CeRu2P2 [I4/mmm], (100) surface, 4.0 Å film | HSE06 | average DOS within approximately ±0.2 eV of the Fermi level 0.291 states/eV per atom